Calculated properties

Formula	Space group	System	Method	Surface formation energy [J/m²]
cubic HfTaFe$_{4}$ (110)	F$\bar{4}$3m, no. 216	terminated by half a layer of Fe, with HfTaFe$_{2}$ beneath	r2SCAN meta-GGA	2.8